Computed values

| Crystal | Symmetry | System | Functional | Remark | Result |
|---|---|---|---|---|---|
| Ag2VPO6 | C2/m, #12 | - | PBEsol | doubtful | CBM effective mass 3.27 m_e |
| A-type yttrium oxide | - | Rh at the Y position (Rh_Y), 1 in every 12 substituted | PBEsol | - | lattice parameter a 3.603 angstrom; c 5.789 angstrom; average of the 7 shortest interatomic distances from the doping site 2.287 angstrom; relative change in mean atomic volume -1.779 % |